compound; system; functional; remark; Q_Bader(W), q = -2 [e]
hexagonal MoSi₂; tungsten in an interstitial position (Wᵢ); DFT (r2SCAN); "the guest may have taken a host atom's site; this charge state isn't settled; may be far off, from a poor partition"; -0.01